1. cubic RuFeSr2O6 (space group #225): PET-OMat-S (machine-learned potential) G_VRH 78.68 GPa, VRH-averaged elastic modulus E 199.6 GPa, mixing enthalpy with respect to Pm-3m SrFeO3 and Pm-3m SrRuO3 -117.0 meV/atom, νH 0.269, aggregate compressional wave velocity VP 6.588 km/s, transverse sound velocity vt of the polycrystalline aggregate 3.705 km/s
2. AlInGa3P5 (space group Cm): MACE-MPA-0+D3(BJ) (machine-learned potential) G_VRH 39.59 GPa, VRH-averaged elastic modulus E 102.8 GPa, max. Γ phonon freq. (computed cell) 430.6 cm⁻¹, mixing enthalpy with respect to Imm2 In2Ga3P5 and Imm2 Al2Ga3P5 4.968 meV/atom, νH 0.298, calculated Vickers hardness (empirical relation) 5.979 GPa
3. In5N3P2 (space group R3m): PET-OMat-S (machine-learned potential) G_VRH 35.13 GPa, VRH-averaged elastic modulus E 92.33 GPa, stiffness matrix element C11 130.4 GPa, stiffness matrix element C12 53.96 GPa, stiffness matrix element C13 53.50 GPa, stiffness matrix element C33 166.4 GPa
4. monoclinic Sn3ZrZn2O10 (space group #8): rigid-ion Morse (force field) G_VRH 70.58 GPa, VRH-averaged elastic modulus E 182.7 GPa, max. Γ phonon freq. (computed cell) 976.1 cm⁻¹, νH 0.294, aggregate compressional wave velocity VP 6.436 km/s, transverse sound velocity vt of the polycrystalline aggregate 3.476 km/s
5. monoclinic Pd2Ni4Co6Fe3 (space group #8): MACE-MPA-0 (machine-learned potential) G_VRH 79.57 GPa, VRH-averaged elastic modulus E 207.6 GPa, max. Γ phonon freq. (computed cell) 238.3 cm⁻¹, νH 0.304, aggregate compressional wave velocity VP 5.599 km/s, transverse sound velocity vt of the polycrystalline aggregate 2.970 km/s
6. orthorhombic Ni5ZrB2 (space group #71): PET-OMat-S (machine-learned potential) G_VRH 95.76 GPa, VRH-averaged elastic modulus E 250.4 GPa, νH 0.308, aggregate compressional wave velocity VP 6.600 km/s, transverse sound velocity vt of the polycrystalline aggregate 3.478 km/s, θD from the mean sound velocity 526.2 K
7. YPSe4 (space group P-1): PET-MAD-S 1.6+D3(BJ) (machine-learned potential) G_VRH 11.51 GPa, VRH-averaged elastic modulus E 29.39 GPa, νH 0.276
8. GeBiTe3 (space group P-31m): rVV10 G_VRH 12.93 GPa, VRH-averaged elastic modulus E 33.35 GPa, stiffness matrix element C11 57.00 GPa, stiffness matrix element C12 19.47 GPa, stiffness matrix element C13 16.40 GPa, stiffness matrix element C33 30.68 GPa
9. tetragonal La5NS4 (space group #139): PET-OMat-S (machine-learned potential) G_VRH 40.64 GPa, VRH-averaged elastic modulus E 103.8 GPa, stiffness matrix element C11 131.8 GPa, stiffness matrix element C12 75.92 GPa, stiffness matrix element C13 28.58 GPa, stiffness matrix element C33 170.5 GPa
10. RbLiZnO2 (space group C2/m): PBEsol G_VRH 30.69 GPa, VRH-averaged elastic modulus E 78.81 GPa, νH 0.284
11. monoclinic InSiTe3 (space group #12): rVV10 G_VRH 12.70 GPa, VRH-averaged elastic modulus E 32.83 GPa, νH 0.292
12. TaPtAl (space group F-43m): PET-OMat-S (machine-learned potential) G_VRH 68.24 GPa, VRH-averaged elastic modulus E 179.9 GPa, stiffness matrix element C11 242.0 GPa, stiffness matrix element C12 126.0 GPa, stiffness matrix element C44 76.08 GPa, νH 0.318
13. Ta2W3Mo2 (space group R-3m): PET-OMat-S (machine-learned potential) G_VRH 103.0 GPa, VRH-averaged elastic modulus E 272.2 GPa, stiffness matrix element C11 387.6 GPa, stiffness matrix element C12 185.1 GPa, stiffness matrix element C13 190.9 GPa, stiffness matrix element C33 371.6 GPa
14. monoclinic Pt4Mg8YCaSr2 (space group #8): PET-OMat-S (machine-learned potential) G_VRH 22.16 GPa, VRH-averaged elastic modulus E 57.52 GPa, max. Γ phonon freq. (computed cell) 258.6 cm⁻¹, mixing enthalpy with respect to Amm2 SrCaMg4Pt2 and Amm2 SrYMg4Pt2 0.139 meV/atom, νH 0.298, aggregate compressional wave velocity VP 3.704 km/s
15. monoclinic GaAlIn2P2As2 (space group #3): r2SCAN G_VRH 39.40 GPa, VRH-averaged elastic modulus E 99.92 GPa, mixing enthalpy with respect to P2221 InGaPAs and P2221 InAlPAs 1.127 meV/atom, νH 0.268, calculated Vickers hardness (empirical relation) 5.949 GPa, aggregate compressional wave velocity VP 5.184 km/s
16. WPt12 (space group Im-3): EAM (force field) G_VRH 49.95 GPa, VRH-averaged elastic modulus E 139.5 GPa, stiffness matrix element C11 309.9 GPa, stiffness matrix element C12 182.2 GPa, stiffness matrix element C44 42.37 GPa, νH 0.397